Calculated properties

At the HSE06 ΔSCF on r2SCAN+rVV10 geometries level, a Sn atom (in Br3Sn; bonded to 3 Br, and to 2 O of the surface) of the adsorbed product of the step O-H* + SnBr4 → O-SnBr3* + HBr on hydroxyl-terminated wurtzite ZnO(0001) with bridging OH at a surface density of 5.6 nm⁻² (surface concentration Γ = 0.92 nm⁻²) (remark: its lab check passed, but had no case like this; the slab has an unscreened polarization field; the slab's own field lowers the top's lines by roughly 0.2 eV against the substrate's; its calibration, in a metal, may not carry over; the product may have lower forms; less sure, as electrons probably drifted into a level that the hole pulls down) shows a binding energy Eb of the tin 3d5/2 level with respect to the vacuum level of the surface without adsorbates (calibrated to one measured line) of 490.39 eV.

According to r2SCAN ΔSCF on r2SCAN+rVV10 geometries, a Sn atom (bonded to 4 Cl, and to O of the surface) of intact adsorbed SnCl4 on hydroxylated monoclinic HfO2(-111), with 2.3 terminal OH and 2.3 bridging OH per nm² (coverage 0.76 per nm²) (remark: its lab check passed, but had no case like this; its calibration, in a metal, may not carry over; a bond of the surface opens) has a binding energy Eb of the tin 3d5/2 level with respect to the vacuum level of the surface without adsorbates (calibrated to one measured line) of 493.02 eV.

According to r2SCAN ΔSCF on r2SCAN+rVV10 geometries, a Sn atom (bonded to 3 Cl, and to 2 O of the surface) of intact adsorbed SnCl4 on clean α-Al2O3(0001) (surface concentration Γ = 0.73 nm⁻²) (remark: its lab check passed, but had no case like this; partly dissociated, with a bond stretched by over 18%; its calibration, in a metal, may not carry over; at best metastable, as a reacted form is lower; less sure, as electrons probably drifted into a level that the hole pulls down) has a binding energy Eb of the tin 3d5/2 level with respect to the vacuum level of the surface without adsorbates (calibrated to one measured line) of 492.73 eV.